At the transition-state theory on PBEsol with r2SCAN+rVV10's prefactor level, a single Ru adatom on the Cu_0.75In_0.25 top layer of Cu(111) (remark: not checked against measurements; functionals disagree on its spin; the added element's arrangement is assumed; the prefactor is assumed, and may be tenfold off) shows a rate per path of exchange with a surface atom (25 °C) of 0.00075 s⁻¹, a rate per path of exchange with a surface atom (100 °C) of 0.98 s⁻¹, a rate per path of exchange with a surface atom (250 °C) of 3500 s⁻¹ and a rate per path of exchange with a surface atom (400 °C) of 330000 s⁻¹.